DFT results

| formula | symmetry | case | functional | remark | result |
|---|---|---|---|---|---|
| unsupported (110) thin film of polar orthorhombic HfO2 (space group Pmn21) with a thickness of 5 metal-atom layers | - | indexed with a = 3.4 Å, b = 5.1 Å, c = 3.8 Å, coverage of 2 H2O per 47 Å² on each surface | LDA on r2SCAN+rVV10 geometries | the same calculation in r2SCAN+rVV10 missed its lab check | surface energy (mean of both faces, relative to the crystal and free H2O at 0 K) 0.28 J/m2; energy change from the bare film (per H2O taken up, negative if favorable) -1.887 eV |
| unsupported 8-cation-layer (101) slab cleaved from ferroelectric o-ZrO2 (Pca21) | - | P ∥ c, 2 H2O(ads) per face and 1 H⁺ transferred (+ face → − face) per 37 Å² cell | r2SCAN+rVV10 | not checked against measurements | surface energy (mean of both faces, relative to the crystal and free H2O at 0 K) 0.34 J/m2; energy relative to the bulk monoclinic (P21/c) phase and free H2O at 0 K 132.2 meV per cation; energy of the crystal that it was cut from relative to the bulk monoclinic (P21/c) phase 34.8 meV per cation; energy change from the bare film (per cell, taking up H2O, negative if favorable) -8.361 eV |
| a free-standing (110) film of 7 cation layers cut from zinc blende (F-43m) ZnO | - | indexed on a 4.5 × 4.5 × 4.5 Å cell, bare | PBEsol on r2SCAN+rVV10 geometries | not checked against measurements | surface energy (mean of both faces) 1.04 J/m2; energy relative to the bulk wurtzite (P63mc) phase 284.2 meV per cation; energy of the crystal that it was cut from relative to the bulk wurtzite (P63mc) phase 13.9 meV per cation; magnitude of the difference between its faces' vacuum levels 0.00 eV |
| unsupported 5-cation-layer (111) slab cleaved from ferroelectric o-Hf0.5Zr0.5O2 (Pca21) | - | polar axis c, Hf and Zr in alternate planes, at -3% biaxial strain, with 1 × (OH⁻ added on the positive face and H⁺ added on the negative face) per 43 Å² cell | LDA on r2SCAN+rVV10 geometries | not checked against measurements | surface energy (mean of both faces, relative to the equally strained crystal and free H2O at 0 K) 0.95 J/m2; energy relative to the bulk monoclinic (P21/c) phase without strain and free H2O at 0 K 330.3 meV per cation; energy of the equally strained crystal that it was cut from relative to the bulk monoclinic (P21/c) phase without strain 77.6 meV per cation |
| (10-10) slab in vacuum with 7 cation layers cleaved from bulk wurtzite AlN (space group P6_3mc) | - | bare surfaces | one-shot HSE06 on r2SCAN+rVV10 orbitals and geometries | not checked against measurements | surface energy (mean of both faces) 2.37 J/m2; energy relative to the bulk wurtzite (P63mc) phase 325.0 meV per cation |
| Ni2Si (dinickel silicide) | Pnma | (1 0 2) slab, outer planes as cut: Ni/Ni2/Ni/Ni at depths of 0.0/0.5/0.7/0.8 Å, axes: 5.0 × 3.7 × 7.0 Å | rev-vdW-DF2 | not checked against measurements | surface energy (at mid-range chemical potentials) 2.76 J/m2; surface energy (Si-poor limit) 2.54 J/m2; surface energy (Si-rich limit) 2.99 J/m2 |
| free-standing TiO2(110) thin film (rutile, P42/mnm, 6 cation layers) | - | p(2×1) cell, clean slab | r2SCAN+rVV10 | not checked against measurements | surface energy (mean of both faces) 0.87 J/m2; magnitude of the difference between its faces' vacuum levels 0.00 eV |
| unsupported ultrathin film of alpha-phase Al2O3 (corundum, R-3c) consisting of 8 cation layers parallel to (0001) | - | indexed with a = 4.8 Å, b = 4.8 Å, c = 13.0 Å, coverage of 1 H2O per 20 Å² on each surface | r2SCAN+rVV10 | this method missed its lab check | surface energy (mean of both faces, relative to the crystal and free H2O at 0 K) 0.70 J/m2; energy change from the bare film (per H2O taken up, negative if favorable) -1.774 eV |